Simulation summary

Q: What does r2SCAN meta-GGA give for Ca-doped m-Hf0.75Zr0.25O2 (P21/c), 6.25 cat% Ca, with 3.12% compensating O vacancies (stress-free, one quasi-random Hf23Zr7Ca2O62 cell)?
A: The mean static permittivity (at fixed strain) is 17.9, the lowest principal static permittivity (at fixed strain) is 15.1, the middle principal static permittivity (at fixed strain) is 18.8 and the highest principal static permittivity (at fixed strain) is 19.7.

Q: What does DFT (PBEsol) give for polar orthorhombic HfO2 (space group 29) with cation-site Lu at 6.25% and compensating O vacancies on 1.56% of the O sublattice ((111) film at -2% biaxial strain, one quasi-random Hf30Lu2O63 cell) (remark: not checked against measurements)?
A: The mean static permittivity (at fixed strain) is 21.0, the static permittivity normal to the film (at fixed strain) is 22.0, the mean optical permittivity is 5.09, the static permittivity along the long axis a (at fixed strain) is 18.7, the static permittivity along b (at fixed strain) is 22.5 and the static permittivity along the polar axis c (at fixed strain) is 21.8.

Q: What does DFT (PBEsol) give for tetragonal (P42/nmc) HfO2 with Sc on 12.5% of the cation sites and W on 6.25% of the cation sites (stress-free, one quasi-random Hf26Sc4W2O64 cell) (remark: the same calculation in r2SCAN+rVV10 missed its lab check; the tetragonal cell is distorted, and is tetragonal only on average)?
A: The mean static permittivity (at fixed strain) is 40.3, the lowest principal static permittivity (at fixed strain) is 25.4, the middle principal static permittivity (at fixed strain) is 44.7 and the highest principal static permittivity (at fixed strain) is 50.8.

Q: What does r2SCAN+rVV10 give for Al,H-codoped t-HfO2 (P42/nmc) with 3.12% Al on the cation sublattice and 1.56% H on the anion sublattice (stress-free, one quasi-random Hf31AlO63H cell) (remark: this method missed its lab check; the tetragonal cell is distorted, and is tetragonal only on average)?
A: The mean static permittivity (at fixed strain) is 28.3, the lowest principal static permittivity (at fixed strain) is 17.5, the middle principal static permittivity (at fixed strain) is 31.1 and the highest principal static permittivity (at fixed strain) is 36.2.

Task: estimate the DFT-LDA result for HfO2 (polar orthorhombic, No. 29) doped with Al and Mo on 12.5% and 6.25% of the cation sites respectively (stress-free, one quasi-random Hf26Al4Mo2O64 cell).
Answer: mean static permittivity (at fixed strain) 23.9, static permittivity along the long axis a (at fixed strain) 19.3, static permittivity along b (at fixed strain) 27.1 and static permittivity along the polar axis c (at fixed strain) 25.3

Task: estimate the r2SCAN meta-GGA result for t-HfO2 (P42/nmc) co-doped on the anion sublattice with 3.12% N and 3.12% H (stress-free, Hf32O60N2H2 cell) (remark: the same calculation in r2SCAN+rVV10 missed its lab check; the tetragonal cell is distorted, and is tetragonal only on average; linear only in small fields; functionals disagree widely).
Answer: mean static permittivity (at fixed strain) 44.0, lowest principal static permittivity (at fixed strain) 19.0, middle principal static permittivity (at fixed strain) 46.8 and highest principal static permittivity (at fixed strain) 66.1

Task: estimate the r2SCAN meta-GGA result for Be-doped m-HfO2 (P21/c), 3.12 cat% Be, with 1.56% compensating O vacancies (clamped to the polar phase's (111) plane at -2% biaxial strain, in its own lowest orientation, one quasi-random Hf31BeO63 cell) (remark: not checked against measurements; the monoclinic phase is strongly distorted).
Answer: mean static permittivity (at fixed strain) 20.8, static permittivity normal to the film (at fixed strain, with its long axis at about 55° to the film's normal, its twofold axis at about 55° to the film's normal and the normal within its acute angle) 20.8, mean optical permittivity 4.49, lowest principal static permittivity (at fixed strain) 15.3, middle principal static permittivity (at fixed strain) 20.3 and highest principal static permittivity (at fixed strain) 26.6

Task: estimate the DFT-LDA result for perovskite SrHfO3 with 1 Zn for Hf and 2 Ta for Hf in 8 formula units (lowest arrangement found, stress-free, space group P-1, pseudocubic axes a ≤ b ≤ c, single domain at 0 K and fixed strain) (remark: the same calculation in r2SCAN+rVV10 missed its lab check).
Answer: mean static permittivity 32.3, static permittivity along a 31.8, static permittivity along b 33.8 and static permittivity along c 31.4

Task: estimate the HSE06 hybrid DFT result for tetragonal HfO2:S (P42/nmc), 6.25% anion-site substitution (stress-free, Hf32O60S4 cell) (remark: the same calculation in r2SCAN+rVV10 missed its lab check; the tetragonal cell is distorted, and is tetragonal only on average; linear only in small fields).
Answer: mean static permittivity (at fixed strain) 30.9, lowest principal static permittivity (at fixed strain) 19.9, middle principal static permittivity (at fixed strain) 32.3 and highest principal static permittivity (at fixed strain) 40.5

Task: estimate the DFT (PBEsol) result for Mg-Ta co-doped m-ZrO2 (P21/c), 6.25 cat% Mg and 12.5 cat% Ta (stress-free, one quasi-random Zr26Ta4Mg2O64 cell).
Answer: mean static permittivity (at fixed strain) 21.1, lowest principal static permittivity (at fixed strain) 17.4, middle principal static permittivity (at fixed strain) 21.9 and highest principal static permittivity (at fixed strain) 24.2

Q: What does DFT (PBEsol) give for the anatase polymorph of TiO2 with 2 In and 1 Mo incorporated substitutionally at Ti sites for every 16 formula units (lowest arrangement found, stress-free, space group C2, the ideal anatase cell's axes a ≤ b, single domain at 0 K and fixed strain) (remark: the same calculation in r2SCAN+rVV10 missed its lab check; functionals disagree over twofold along one direction; functionals disagree on whether it's polar; the cell is polar, so this may be a frozen ferroelectric's response)?
A: The mean static permittivity is 49.0, the static permittivity along a is 60.4, the static permittivity along b is 60.4 and the static permittivity along c is 26.0.

Task: estimate the r2SCAN+rVV10 result for Tm-doped m-HfO2 (P21/c), 6.25 cat% Tm, with 1.56% compensating O vacancies (stress-free, one quasi-random Hf30Tm2O63 cell).
Answer: mean static permittivity (at fixed strain) 17.0, lowest principal static permittivity (at fixed strain) 14.2, middle principal static permittivity (at fixed strain) 17.8 and highest principal static permittivity (at fixed strain) 19.1